Simulation summary

compound & system & functional & remark & result \\
\hline
amorphous In-Zn oxide (In:Zn = 1:1) & O atom (neighbours Zn at 1.93 Å (which has 4 O), In at 2.03 Å (4 O), Zn at 2.05 Å (5 O), Zn at 2.08 Å (4 O); 2.42 Å from the defect) at an O vacancy (charge +2; the missing O was bonded to 2 In and 2 Zn; nearest metals In at 2.4 Å, In at 2.7 Å, Zn at 2.7 Å, Zn at 2.7 Å and Zn at 2.7 Å) & HSE06 on r2SCAN geometries & such values missed their lab check; a learned potential made the glass & oxygen-17 quadrupolar coupling C_Q 2.55 MHz; EFG tensor asymmetry 0.79 \\
amorphous indium zinc oxide with an atomic In:Zn ratio of 1:3 & O atom (bonded to 4 Zn; 3.89 Å from the defect) at an O vacancy (charge +2; the missing O was bonded to 4 Zn; nearest metals Zn at 1.5 Å, Zn at 1.9 Å, Zn at 2.8 Å, Zn at 2.9 Å and Zn at 3.0 Å) & r2SCAN & such values missed their lab check; a learned potential made the glass; includes a lasting rearrangement of the glass & oxygen-17 quadrupolar coupling C_Q 1.24 MHz; EFG tensor asymmetry 0.53 \\
amorphous In-Ga oxide (In:Ga = 1:5) & O atom (neighbours Ga at 1.83 Å (which has 4 O), Ga at 1.86 Å (4 O), Ga at 1.93 Å (4 O); 2.45 Å from the defect) at interstitial H (charge -1; as H on metal; nearest metals Ga at 1.7 Å, Ga at 1.8 Å, Ga at 2.7 Å, Ga at 3.2 Å and Ga at 3.2 Å) & HSE06 on r2SCAN geometries & such values missed their lab check; a learned potential made the glass; usually not the lowest form at this charge & oxygen-17 quadrupolar coupling C_Q 5.74 MHz; EFG tensor asymmetry 0.68 \\
amorphous In-Ga oxide (In:Ga = 1:1) & O atom (bonded to 2 In and 1 Ga at 1.85 to 2.22 Å), defect-free, quenched sample 8 & r2SCAN & such values missed their lab check; a learned potential made the glass & oxygen-17 quadrupolar coupling C_Q 4.48 MHz; EFG tensor asymmetry 0.82 \\
amorphous Ga2O3 & O atom (bonded to 3 Ga; 3.70 Å from the defect) at an O vacancy (charge 0; the missing O was bonded to 3 Ga; nearest metals Ga at 1.4 Å, Ga at 1.8 Å, Ga at 2.2 Å, Ga at 2.8 Å and Ga at 3.0 Å) & LAK on r2SCAN geometries & such values missed their lab check; a learned potential made the glass; the sign means little, as η is near 1 & oxygen-17 quadrupolar coupling C_Q -4.18 MHz \\
amorphous In-Ga-Zn oxide (In:Ga:Zn = 3:2:1) & O atom (of a hydroxyl; neighbours Ga at 1.86 Å (which has 4 O), In at 2.21 Å (6 O); H at 1.027 Å; 1.03 Å from the defect) at interstitial H (charge -1; as a hydroxyl; nearest metals Ga at 2.3 Å, Zn at 2.6 Å, In at 2.7 Å, Ga at 2.7 Å and Ga at 3.0 Å) & HSE06 on r2SCAN geometries & such values missed their lab check; a learned potential made the glass; it may ionize in a larger cell; metals trap two of the electrons, and in HSE06 such forms are almost never as stable as charge +1 & oxygen-17 quadrupolar coupling C_Q 4.39 MHz; EFG tensor asymmetry 0.56 \\
amorphous indium zinc oxide with an atomic In:Zn ratio of 5:1 & O atom (bonded to 4 In at 2.08 to 2.39 Å), defect-free, quenched sample 3 & r2SCAN & such values missed their lab check; a learned potential made the glass & oxygen-17 quadrupolar coupling C_Q -1.59 MHz; EFG tensor asymmetry 0.36 \\
amorphous gallium zinc oxide with an atomic Ga:Zn ratio of 5:1 & O atom (bonded to 3 Ga; to 4 Ga without the defect; 3.52 Å from the defect) at an O vacancy holding two H (charge +2; as one H on metal and a hydroxyl; the missing O was bonded to 3 Ga; nearest metals Ga at 1.6 Å, Ga at 2.6 Å, Ga at 3.0 Å, Ga at 3.3 Å and Ga at 3.3 Å) & LAK on r2SCAN geometries & such values missed their lab check; a learned potential made the glass & oxygen-17 quadrupolar coupling C_Q 4.03 MHz \\
amorphous indium gallium oxide with an atomic In:Ga ratio of 1:2 & O atom (bonded to 2 In and 1 Ga at 1.91 to 2.15 Å) (the higher in coupling of 2 such), defect-free, quenched sample 3 & r2SCAN & such values missed their lab check; a learned potential made the glass & oxygen-17 quadrupolar coupling C_Q 4.65 MHz; EFG tensor asymmetry 0.34 \\
amorphous In-Ga-Zn oxide (In:Ga:Zn = 2:1:3) & O atom (bonded to 1 In, 1 Ga and 1 Zn; 3.34 Å from the defect) at an O vacancy (charge +2; the missing O was bonded to 2 In and 2 Zn; nearest metals In at 2.4 Å, In at 2.4 Å, Zn at 2.6 Å, Zn at 3.4 Å and Zn at 3.5 Å) & r2SCAN & such values missed their lab check; a learned potential made the glass & oxygen-17 quadrupolar coupling C_Q 3.21 MHz; EFG tensor asymmetry 0.48 \\
amorphous In-Ga-Zn oxide (In:Ga:Zn = 1:3:2) & O atom (bonded to 1 In and 2 Ga; 2.91 Å from the defect) at an O vacancy holding one H (charge +1; as H on metal; the missing O was bonded to 2 Ga and 1 Zn; nearest metals Ga at 1.8 Å, Ga at 1.9 Å, Zn at 2.2 Å, Ga at 2.9 Å and Zn at 3.4 Å) & HSE06 on r2SCAN geometries & such values missed their lab check; a learned potential made the glass & oxygen-17 quadrupolar coupling C_Q 4.86 MHz \\
amorphous indium zinc oxide with an atomic In:Zn ratio of 1:5 & O atom (bonded to 1 In and 3 Zn at 1.98 to 2.10 Å), defect-free, quenched sample 5 & HSE06 on r2SCAN geometries & such values missed their lab check; a learned potential made the glass; the sign means little, as η is near 1 & oxygen-17 quadrupolar coupling C_Q 3.13 MHz \\
amorphous gallium zinc oxide with an atomic Ga:Zn ratio of 1:1 & O atom (bonded to 2 Ga and 1 Zn; to 1 Ga and 2 Zn without the defect; 3.83 Å from the defect) at an O vacancy (charge +2; the missing O was bonded to 2 Ga and 1 Zn; nearest metals Ga at 2.0 Å, Ga at 2.1 Å, Zn at 2.1 Å, Ga at 2.2 Å and Ga at 3.2 Å) & HSE06 on r2SCAN geometries & such values missed their lab check; a learned potential made the glass; includes a lasting rearrangement of the glass & oxygen-17 quadrupolar coupling C_Q 6.02 MHz \\
amorphous oxide with a metal composition of In:Ga:Zn = 2:3:1 & O atom (bonded to 2 In and 2 Ga; 3.72 Å from the defect) at an O vacancy (charge 0; the missing O was bonded to 1 In and 2 Ga; nearest metals Ga at 1.6 Å, Ga at 1.6 Å, In at 2.3 Å, Ga at 3.5 Å and Ga at 3.8 Å) & r2SCAN & such values missed their lab check; a learned potential made the glass & oxygen-17 quadrupolar coupling C_Q 2.69 MHz; EFG tensor asymmetry 0.74 \\
amorphous In-Ga oxide (In:Ga = 2:1) & O atom (bonded to 4 In; 3.30 Å from the defect) at interstitial H (charge -1; as H on metal; nearest metals In at 1.9 Å, In at 1.9 Å, Ga at 2.6 Å, In at 3.2 Å and Ga at 3.3 Å) & r2SCAN & such values missed their lab check; a learned potential made the glass; usually not the lowest form at this charge; includes a lasting rearrangement of the glass; the sign means little, as η is near 1 & oxygen-17 quadrupolar coupling C_Q -2.37 MHz; EFG tensor asymmetry 0.94 \\
amorphous oxide with a metal composition of In:Ga:Zn = 1:3:6 & O atom (bonded to 1 In, 1 Ga and 1 Zn; 3.67 Å from the defect) at an O vacancy (charge +2; the missing O was bonded to 3 In and 1 Zn; nearest metals Zn at 2.4 Å, In at 2.4 Å, In at 2.5 Å, In at 2.7 Å and In at 2.9 Å) & LAK on r2SCAN geometries & such values missed their lab check; a learned potential made the glass; includes a lasting rearrangement of the glass & oxygen-17 quadrupolar coupling C_Q 4.60 MHz \\
InGaZnO₄ quenched into the amorphous state at 3 K ps⁻¹ & O atom (bonded to 1 In and 3 Zn at 1.91 to 2.17 Å), defect-free, quenched sample 6 & HSE06 on r2SCAN geometries & such values missed their lab check; a learned potential made the glass & oxygen-17 quadrupolar coupling C_Q 1.73 MHz \\
amorphous Ga-Zn oxide (Ga:Zn = 1:5) & O atom (bonded to 3 Zn; to 4 Zn without the defect; 3.64 Å from the defect) at interstitial H (charge -1; as a hydroxyl; nearest metals Zn at 2.5 Å, Zn at 2.5 Å, Zn at 2.6 Å, Zn at 2.6 Å and Zn at 2.9 Å) & LAK on r2SCAN geometries & such values missed their lab check; a learned potential made the glass; it may ionize in a larger cell; metals trap two of the electrons, and in HSE06 such forms are almost never as stable as charge +1; includes a lasting rearrangement of the glass & oxygen-17 quadrupolar coupling C_Q 2.95 MHz \\
amorphous In-Ga-Zn oxide (In:Ga:Zn = 5:1:6) & O atom (bonded to 1 In and 2 Zn; to 2 In and 2 Zn without the defect; 3.64 Å from the defect) at an O vacancy holding one H (charge -1; as H on metal; the missing O was bonded to 3 In and 1 Zn; nearest metals Zn at 1.7 Å, In at 1.9 Å, In at 2.7 Å, Zn at 3.1 Å and In at 3.2 Å) & HSE06 on r2SCAN geometries & such values missed their lab check; a learned potential made the glass; metals trap two of the electrons, and in HSE06 such forms are almost never as stable as charge +1 & oxygen-17 quadrupolar coupling C_Q 4.23 MHz \\
amorphous oxide with a metal composition of In:Ga:Zn = 10:1:1 & O atom (bonded to 3 In; 3.15 Å from the defect) at an O vacancy (charge +2; the missing O was bonded to 3 In and 1 Ga; nearest metals Ga at 2.0 Å, In at 2.3 Å, In at 2.4 Å, In at 2.9 Å and In at 3.5 Å) & HSE06 on r2SCAN geometries & such values missed their lab check; a learned potential made the glass; includes a lasting rearrangement of the glass & oxygen-17 quadrupolar coupling C_Q 5.65 MHz \\
amorphous oxide with a metal composition of In:Ga:Zn = 5:1:3 & O atom (bonded to 2 In and 2 Zn; 3.97 Å from the defect) at an O vacancy (charge +2; the missing O was bonded to 3 In and 1 Zn; nearest metals Zn at 2.1 Å, In at 2.5 Å, In at 2.6 Å, In at 2.8 Å and Zn at 3.1 Å) & r2SCAN & such values missed their lab check; a learned potential made the glass; includes a lasting rearrangement of the glass & oxygen-17 quadrupolar coupling C_Q -1.39 MHz; EFG tensor asymmetry 0.74 \\
amorphous indium zinc oxide with an atomic In:Zn ratio of 2:1 & O atom (bonded to 4 In; 3.61 Å from the defect) at an O vacancy (charge +2; the missing O was bonded to 3 In and 1 Zn; nearest metals In at 2.3 Å, In at 2.5 Å, In at 2.6 Å, In at 2.8 Å and Zn at 2.9 Å) & r2SCAN & such values missed their lab check; a learned potential made the glass; includes a lasting rearrangement of the glass & oxygen-17 quadrupolar coupling C_Q 2.13 MHz; EFG tensor asymmetry 0.84 \\
amorphous gallium zinc oxide with an atomic Ga:Zn ratio of 1:2 & O atom (bonded to 4 Zn at 1.94 to 2.04 Å), defect-free, quenched sample 4 & r2SCAN & such values missed their lab check; a learned potential made the glass & oxygen-17 quadrupolar coupling C_Q -1.51 MHz; EFG tensor asymmetry 0.21 \\
amorphous oxide with a metal composition of In:Ga:Zn = 3:1:2 & O atom (bonded to 3 In and 1 Zn; 3.37 Å from the defect) at an O vacancy (charge +2; the missing O was bonded to 2 In, 1 Ga and 1 Zn; nearest metals In at 1.9 Å, Ga at 2.0 Å, In at 2.6 Å, In at 2.9 Å and Zn at 3.2 Å) & HSE06 on r2SCAN geometries & such values missed their lab check; a learned potential made the glass; includes a lasting rearrangement of the glass & oxygen-17 quadrupolar coupling C_Q 2.26 MHz \\
amorphous oxide with a metal composition of In:Ga:Zn = 1:2:1 & O atom (bonded to 1 In, 1 Ga and 2 Zn; 3.74 Å from the defect) at an O vacancy (charge 0; the missing O was bonded to 1 In and 2 Zn; nearest metals Zn at 1.6 Å, In at 1.6 Å, Zn at 1.9 Å, Ga at 3.4 Å and Ga at 3.6 Å) & r2SCAN & such values missed their lab check; a learned potential made the glass & oxygen-17 quadrupolar coupling C_Q 1.01 MHz; EFG tensor asymmetry 0.45 \\
amorphous In-Ga-Zn oxide (In:Ga:Zn = 1:1:4) & O atom (bonded to 1 Ga and 3 Zn at 1.83 to 2.32 Å), defect-free, quenched sample 5 & HSE06 on r2SCAN geometries & such values missed their lab check; a learned potential made the glass & oxygen-17 quadrupolar coupling C_Q -2.79 MHz \\
amorphous In-Ga-Zn oxide (In:Ga:Zn = 4:1:1) & O atom (bonded to 3 In; to 4 In without the defect; 2.84 Å from the defect) at an O vacancy (charge +2; the missing O was bonded to 2 In and 1 Ga; nearest metals Ga at 2.2 Å, In at 2.3 Å, In at 2.4 Å, Zn at 3.0 Å and In at 3.0 Å) & r2SCAN & such values missed their lab check; a learned potential made the glass; includes a lasting rearrangement of the glass & oxygen-17 quadrupolar coupling C_Q 5.73 MHz; EFG tensor asymmetry 0.43 \\
amorphous gallium zinc oxide with an atomic Ga:Zn ratio of 2:1 & O atom (bonded to 2 Ga and 1 Zn; 2.59 Å from the defect) at interstitial H (charge -1; as H on metal; nearest metals Ga at 1.6 Å, Zn at 2.1 Å, Ga at 2.3 Å, Ga at 2.9 Å and Ga at 3.1 Å) & HSE06 on r2SCAN geometries & such values missed their lab check; a learned potential made the glass; usually not the lowest form at this charge; includes a lasting rearrangement of the glass & oxygen-17 quadrupolar coupling C_Q 3.49 MHz \\
amorphous In-Zn oxide (In:Zn = 1:2) & O atom (bonded to 1 In and 4 Zn; to 1 In and 3 Zn without the defect; 3.03 Å from the defect) at an O vacancy holding one H (charge -1; as H on metal; the missing O was bonded to 4 Zn; nearest metals Zn at 1.7 Å, Zn at 1.8 Å, Zn at 2.3 Å, Zn at 3.2 Å and Zn at 3.4 Å) & r2SCAN & such values missed their lab check; a learned potential made the glass; it may ionize in a larger cell; metals trap two of the electrons, and in HSE06 such forms are almost never as stable as charge +1; includes a lasting rearrangement of the glass & oxygen-17 quadrupolar coupling C_Q -3.36 MHz; EFG tensor asymmetry 0.80 \\
amorphous oxide with a metal composition of In:Ga:Zn = 2:2:1 & O atom (bonded to 2 In and 1 Ga; 2.66 Å from the defect) at interstitial H (charge -1; as a hydroxyl; nearest metals In at 2.6 Å, Ga at 2.7 Å, In at 2.8 Å, Ga at 2.8 Å and In at 2.8 Å) & HSE06 on r2SCAN geometries & such values missed their lab check; a learned potential made the glass; metals trap two of the electrons, and in HSE06 such forms are almost never as stable as charge +1; includes a lasting rearrangement of the glass & oxygen-17 quadrupolar coupling C_Q -4.14 MHz \\
amorphous indium gallium oxide with an atomic In:Ga ratio of 3:1 & O atom (bonded to 3 In and 1 Ga; 3.79 Å from the defect) at an O vacancy with one H 2.3 Å away (charge -1; as H on metal; the missing O was bonded to 3 In; the metals nearest to the vacant site are In at 1.3 Å, In at 2.0 Å, In at 2.5 Å, In at 3.7 Å and In at 3.8 Å) & r2SCAN & such values missed their lab check; a learned potential made the glass; the structure isn't a minimum in HSE06; it may ionize in a larger cell; metals trap two of the electrons, and in HSE06 such forms are almost never as stable as charge +1 & oxygen-17 quadrupolar coupling C_Q 2.66 MHz; EFG tensor asymmetry 0.15 \\
amorphous In-Ga-Zn oxide (In:Ga:Zn = 3:1:1) & O atom (bonded to 3 In and 1 Zn at 1.92 to 2.34 Å), defect-free, quenched sample 5 & r2SCAN & such values missed their lab check; a learned potential made the glass & oxygen-17 quadrupolar coupling C_Q 1.67 MHz; EFG tensor asymmetry 0.76 \\